{"compound": "FeC4O4", "space_group": "Ibam, orthorhombic", "system": "+2% uniaxial strain along [100]", "method": "r2SCAN+rVV10", "hole mass (harmonic mean over directions) [m_e]": 2.744, "energy relative to the unstrained cell [meV/atom]": 0.098, "uniaxial stress, positive in tension [GPa]": 0.461}
{"compound": "AlB5N5As", "space_group": "P-6m2, hexagonal", "method": "HLE17", "hole mass (harmonic mean over directions) [m_e]": 0.107, "median energy of the optical transitions [eV]": 3.524}
{"compound": "Hg2Zn2MgTe5", "space_group": "Cm, monoclinic", "method": "WC", "hole mass (harmonic mean over directions) [m_e]": 0.145}
{"compound": "Sn2SSeTe2", "space_group": "P2, monoclinic", "method": "HLE17", "hole mass (harmonic mean over directions) [m_e]": 0.337, "median energy of the optical transitions [eV]": 1.858}